First-principles data

We ran HSE06@PBE on a nanosheet of TaNbSe<sub>2</sub>S<sub>2</sub>I<sub>4</sub> (in-plane uniaxial ε = +0.75%, ⊥ shortest lattice translation) and found that its calculated direct band gap is 2.259 eV.
When Zn5HgS6 (P3m1) is calculated with Stillinger-Weber (force field) (remark: without LO-TO splitting), the maximum zone-center phonon frequency (no LO-TO splitting) is 465 cm^-1.
We ran PW91 on MgFeGe (P-62m) (remark: doubtful: it includes the strain energy of another functional's geometry) and found that its ΔE<sub>f</sub> is -0.08 eV per atom.
We ran DFT-PBE on ZrPtGe (F-43m) and found that its bulk elastic modulus is 145 GPa.